Cr_{V} in spinel Mg2VO4 (1 in 4) was studied in PBEsol, where its substitution energy equals 1.7 eV.